Calculated properties

Formula; Space group; Method; Result; measured
ordered YIn0.75Ga0.25; P4/mmm, #123; r²SCAN; formation enthalpy -0.6 eV atom⁻¹; -
15R-zinc(II) sulfide; R3m, #160; r²SCAN; "B/G 2.21; speed of longitudinal sound waves 5.51 km s⁻¹; transverse sound velocity 2.93 km s⁻¹; Debye-averaged speed of sound 3.27 km s⁻¹; ΘD 361 K; minimum lattice thermal conductivity 0.87 W/(m K)"; "ZnS (phase not stated): Debye temperature = 315 K (calorimetric, low-temperature limit); ZnS (sphalerite, F-43m): longitudinal speed of sound = 5.31 km/s, transverse speed of sound = 2.56 km/s"